{"formula": "Ge4S2SeTe", "sg": "R3m", "case": "(11-20) surface, 3.9 Å film", "xc": "GGA-PBEsol", "E_vac − E_VBM [eV]": 4.98}
{"formula": "Mg2La3Au3Sn", "sg": "Amm2", "case": "Ag substituting for Mg, 1 in 8", "xc": "r²SCAN", "substitution energy E_sub [eV]": 0.44}
{"formula": "NiPtPd4Ge3", "sg": "#1", "case": "neutral Pt antisite on the Ge site (PtGe) (site 3 of 3), 27 atoms/cell", "xc": "N12", "DOS near EF (about ±0.4 eV) [states/eV per atom]": 0.464}
{"formula": "L12 Ni3Ge", "case": "Ag substituting for Ge (AgGe), on 1 of 8 sublattice sites", "xc": "r²SCAN", "a-axis length [Å]": 3.549, "average of the 12 shortest interatomic distances from the doping site [Å]": 2.572, "atomic volume change ΔΩ/Ω0 [%]": 1.420}
{"formula": "Ni4Mo3Ta3Ru6", "sg": "#42", "xc": "r2SCAN+rVV10", "remark": "doubtful: it includes the strain energy of another functional's geometry", "formation energy per atom [eV per atom]": 0.00}
{"formula": "Zr5NiZn4", "sg": "P4/mmm", "case": "(110) surface, 9.2 Å film", "xc": "BEEF-vdW", "work function φ [eV]": 4.10}
{"formula": "Co3RhN", "sg": "#221", "case": "neutral Co antisite on the Rh site (CoRh), 40-atom cell, chemical potentials of the pure elements", "xc": "LDA", "remark": "doubtful: it includes the strain energy of another functional's geometry", "E_form [eV]": 0.14}
{"formula": "Ti4BN2", "sg": "#63", "xc": "HSEsol", "DOS near EF (about ±0.4 eV) [states/eV per atom]": 0.306}